First-principles data

* ScAlN₂ [No. 12]: DFT (r2SCAN) formation enthalpy -1.74 eV/atom
* Cs₂SiGeH₆ [No. 6]: MACE-MPA-0+D3(BJ) (machine-learned potential) (remark: doubtful: it relaxed to a cell whose proportions differ from the given one's by over 8%) formation enthalpy -0.24 eV/atom
* Ag₂CdSnSeS₃ [No. 6]: DFT (PBEsol) formation enthalpy -0.28 eV/atom
* Li₄Ba₃SrP₄ [No. 12]: PET-OMAD-S (machine-learned potential) formation enthalpy -0.94 eV/atom